crystal & case & functional & remark & segregation energy from the film's middle (negative if favorable) [eV per Ta] \\
\hline
unsupported (001) nanosheet comprising 6 cationic layers of orthorhombic Pca21-HfO2 & polar axis c, 1×2 cell, with 2 × (OH⁻ added on the positive face and H⁺ added on the negative face), doped with 1 Ta for Hf and 1 N for O per 52 Å² cell, dopants in the outermost cation layer at the polarization's positive face & r2SCAN on r2SCAN+rVV10 geometries & the same calculation in r2SCAN+rVV10 missed its lab check; includes a lasting rearrangement of the host & -1.27 \\